Q: What does HSE06 give for Rh on the Hf site (Rh_{Hf}) in monoclinic hafnium dioxide (#14) (charge 0, spin 1/2, about C1 symmetry, nucleus: Hf with 7 O at 2.04 to 2.25 Å, 3.85 Å from the atom with the most spin) (remark: hardly checked against measurements for such a metal; the isotropic part lacks core polarization)?
A: The isotropic ¹⁷⁷Hf hyperfine coupling a is 5.20 MHz and the axial ¹⁷⁷Hf hyperfine coupling b (A∥ = a + 2b) is 1.12 MHz.